Within rVV10, I3Pu (space group Cmcm) is found to have a V/N of 38 A^3/atom.
The (001) facet of Sc2Te3 (space group Fddd) (t_film = 18.2 Å) was studied in TASK, where its conduction band minimum below the vacuum level equals 4.0 eV.
Within DFT-LDA, the (100) facet of Al2Au2Y (space group I4/mmm) (t_film = 4.1 Å) is found to have a work function φ of 4.5 eV.
A Cl substitutional on O (site 4 of 8) in NbO8V2W (space group Cm) (1 of 24 replaced) was studied in SOGGA (remark: doubtful: it includes the strain energy of another functional's geometry), where its substitution energy equals 3.9 eV.
Within DFT (PBEsol), a Rh substitutional on Si in Mn5Si3-type Si3Y5 (1 of 12 replaced) is found to have a density of electronic states g(E) within roughly 0.4 eV on either side of the Fermi level of 0.722 states/eV per atom.
Within HSE06 hybrid DFT, a Ru substitutional on vanadium in CV2 (space group P-3m1) (1 of 18 replaced) (remark: doubtful: it includes the strain energy of another functional's geometry) is found to have a substitution energy of 1.1 eV.
Within r2SCAN meta-GGA, Au3TiZn2 (space group P4/mmm) is found to have a lattice parameter along the a axis of 3.052 Å, a lattice parameter c of 10.37 Å, a mass density of 13.23 g/cm3, an average nearest-neighbor distance ⟨dNN⟩ of 2.750 Å and a shortest interatomic distance d_min of 2.735 Å.
Within r2SCAN meta-GGA, the (0001) facet of CuHf2Zn6 (space group P-3m1) (t_film = 11.1 Å) is found to have a work function φ of 4.6 eV.
Within PBEsol+DMFT, Au3Hf2Rh (space group P4mm) is found to have a maximum long-time d-shell magnetic moment in the paramagnetic phase of 0.103 Bohr magnetons, a highest instantaneous on-site magnetic moment of the d electrons of 1.197 Bohr magnetons and a m*/m_band of 1.049.
Within HSE06 hybrid DFT, the neutral Cd vacancy (site 2 of 2) in ordered Cd0.4Hg0.2Zn0.4Te (space group Cm) (simulation box of 30 atoms) (remark: doubtful: the run may have ended in a false, metastable or unconverged electronic or spin state) is found to have a calculated widest band gap in the vicinity of the Fermi level of 0.961 eV.
Within HSE06 hybrid DFT, the (11-20) surface of PbS (space group P63/mmc) (12.2 Å film) is found to have an ionization potential of 4.6 eV. In the lab, PbS (Fm-3m) shows an ionisation energy of 5 eV (photoemission threshold).
Within HLE17, a Sn substitutional on Si in C2Nb4PSi (space group P-6m2) (1 of 4 replaced) is found to have a density of electronic states g(E) within roughly 0.4 eV on either side of the Fermi level of 0.423 states/eV per atom.
Neutral B on the P site in B5N3P2 (space group Imm2) (70 atoms per supercell, pure elements as reference) was studied in DFT (PBEsol) (remark: doubtful: the cell isn't fully relaxed), where its formation enthalpy equals 0.3 eV.
Within DFT (PBEsol), In3PtSn2Y3 (space group P-62m) is found to have a density of electronic states g(E) within roughly 0.2 eV on either side of the Fermi level of 0.589 states/eV per atom, a G_Hill of 31.74 GPa, a Hill Young's modulus EH of 83.29 GPa, a stiffness matrix element C11 of 101.5 GPa, a stiffness matrix element C12 of 64.81 GPa and a stiffness matrix element C13 of 49.94 GPa.
C8MoNb2Ta5 (space group Pm) was studied in r2SCAN+SOC, where its density of electronic states g(E) within roughly 0.4 eV on either side of the Fermi level equals 0.646 states/eV per atom.
A Nb substitutional on Mo in MoNi2Si3 (space group R3m) (1 of 4 replaced) was studied in HSE06 hybrid DFT (remark: doubtful: it includes the strain energy of another functional's geometry), where its substitution energy equals -1.1 eV.
NP4Sc4Ta (space group Immm) was studied in r2SCAN meta-GGA, where its density of electronic states g(E) within roughly 0.4 eV on either side of the Fermi level equals 0.249 states/eV per atom.
The (10-10) facet of MnSn (space group P6/mmm) (t_film = 7.7 Å) was studied in PBEsol+DMFT, where its maximum long-time d-shell magnetic moment in the paramagnetic phase equals 3.327 Bohr magnetons and its highest instantaneous on-site magnetic moment of the d electrons equals 3.514 Bohr magnetons.
CsS2SeTi (space group P-1) was studied in DFT (PBEsol), where its V/N equals 30 A^3/atom.
Within PET-OMAD-S (machine-learned potential), AuInSn2 (space group R3m) (remark: doubtful: it relaxed to a cell whose proportions differ from the given one's by over 8%) is found to have a bulk modulus K of 51 GPa.
Within r2SCAN meta-GGA, the (101) facet of FeOPdTe (space group P4/nmm) (t_film = 3.5 Å) (remark: doubtful: the cells may differ in a second way, such as a distortion that only some of them made, so their differences needn't come from the stated change) is found to have a surface energy per unit area of 0.5 J/m2.
Within r2SCAN meta-GGA, the (010) facet of B4Nb3 (space group Immm) (t_film = 8.2 Å) is found to have a density of electronic states g(E) within roughly 0.2 eV on either side of the Fermi level of 0.494 states/eV per atom.
The (11-20) surface of Mg2Cd3S4Te (space group R3m) (8.3 Å film) was studied in HSE06 hybrid DFT, where its conduction band minimum below the vacuum level equals 3.7 eV.
Within r2SCAN meta-GGA, the (100) surface of MgLaSn (space group I4/mmm) (6.8 Å film) is found to have an average nearest-neighbor distance ⟨dNN⟩ of 3.123 Å, a film thickness measured between the outermost atomic centers of 4.684 Å and a shortest interatomic distance d_min of 3.019 Å.